| compound | space group | case | functional | remark | result |
|---|---|---|---|---|---|
| (101) Te4Ti5 surface | I4/m, No. 87 | 13.8 Å thick | DFT (PBEsol) | - | mean density of states in a window of roughly ±0.2 eV centred on EF 0.945 states/eV per atom |
| CsCl-type AlFe | - | W_Al defect, substituted fraction x = 1/16 | SevenNet-l3i5 (machine-learned potential) | - | substitution energy 0.83 eV |
| BrCl2MnRb | I4/mcm, No. 140 | Vac_Mn^{×} defect, cell size N_atoms = 40 | DFT (r2SCAN) | - | calculated largest energy gap near the Fermi level 1.759 eV; calculated HOMO-LUMO energy gap ΔEHL 0.198 eV |
| (010) Al2InN4Sc surface | C2/m, No. 12 | 4.6 Å thick | DFT (PBEsol) | - | E_vac − EF 4.34 eV |
| Ga7AlP8 | Pm | neutral Ga vacancy (site 3 of 5), 32-atom cell, from the pure elements | r2SCAN+D3(BJ) | - | energy of formation 4.89 eV |
| CsSe3V | C2221, No. 20 | - | DFT (PBEsol) | - | bulk elastic modulus 21 GPa |
| (010) Au3In2Sn surface | P21/m, No. 11 | 3.8 Å thick | DFT (r2SCAN) | - | E_vac − EF 4.26 eV |
| Sc5As4Se | C2/m | Bi substituting for As (site 2 of 2), 1 in 12 | optPBE-vdW | doubtful: it includes the strain energy of another functional's geometry | substitution energy 1.89 eV |
| KNbO3 | Amm2, No. 38 | S_O defect (5-fold site), with 16.7% sulfur | hybrid DFT (HSE06) | - | calculated largest energy gap near the Fermi level 2.119 eV; calculated HOMO-LUMO energy gap ΔEHL 2.119 eV |
| Cu2NbSi4Zr | P4mm, No. 99 | Ta_Zr defect, substituted fraction x = 1/4 | TM | - | mean density of states in a window of roughly ±0.4 eV centred on EF 0.210 states/eV per atom |
| CuGaMg4 | I422, No. 97 | In_Mg defect, substituted fraction x = 1/16 | hybrid DFT (HSE06) | doubtful: it includes the strain energy of another functional's geometry | substitution energy -0.12 eV |
| ZrTiSe4 | P2/m | - | DFT (r2SCAN) | - | mean density of states in a window of roughly ±0.4 eV centred on EF 0.178 states/eV per atom |
| Ga2InRuSc4 | R-3m, No. 166 | Vac_Ru^{×} defect, 32-atom host supercell, chemical potentials taken from the elemental phases | DFT (PBEsol) | - | energy of formation 1.36 eV |
| Mo2NbSe8W | Imm2, No. 44 | W_Se^{×} defect (site 2 of 4), 24-atom host supercell, chemical potentials taken from the elemental phases | r2SCAN+rVV10 | - | energy of formation 5.58 eV |
| In3IrRhTi3 | P-6, No. 174 | Rh_In^{×} defect, cell size N_atoms = 24 | HSE12s | - | mean density of states in a window of roughly ±0.4 eV centred on EF 0.423 states/eV per atom |
| TaPdZn2 | P4/mmm | (110) surface, 6.1 Å film | DFT (PBEsol) | doubtful: the k-mesh, or the interpolation on it, may be too coarse | E_vac − EF 4.50 eV |
| (010) SnY2Zn surface | P21/m, No. 11 | 8.4 Å thick | SOGGA | - | calculated band gap Eg 0.00 eV |
| (100) BLaNNi surface | P4/nmm, No. 129 | 3.7 Å thick | DFT (r2SCAN) | - | mean NN distance 1.826 Å; separation of the film's two opposite outermost atomic planes 1.877 Å; closest atom–atom distance 1.427 Å |
| S2Sb | C2/m, No. 12 | 2D form, layer count 1 | r2SCAN+D3(BJ) | - | cleavage energy 0.51 J/m² |
| ScSe4Y4 | I4/m, No. 87 | - | SevenNet-l3i5 (machine-learned potential) | - | bulk elastic modulus 71 GPa |
| Ca2IrNi4Sb3 | C222, No. 21 | Fe_Ni defect (site 3 of 3), substituted fraction x = 1/12 | hybrid DFT (HSE06) | doubtful: it includes the strain energy of another functional's geometry | substitution energy -0.39 eV |
| Ni | Fm-3m, No. 225 | Sn_Ni defect, substituted fraction x = 1/27 | DFT-LDA | - | mean density of states in a window of roughly ±0.4 eV centred on EF 1.504 states/eV per atom; spin polarization around the Fermi energy -53.64 %; maximum spin magnetic moment on a single atom 0.637 μB |
| SeO2 | P212121 | Sb substituting for Se, 1 in 8 | rVV10 | - | net spin magnetisation per cell 1 μB; maximum spin magnetic moment on a single atom 0.138 μB |
| Pb6S7Sn | R-3, No. 148 | Cl_S defect (next to 6 Pb), substituted fraction x = 1/28 | optB86b-vdW | doubtful: the cells may differ in a second way, such as a distortion that only some of them made, so their differences needn't come from the stated change | calculated largest energy gap near the Fermi level 0.312 eV |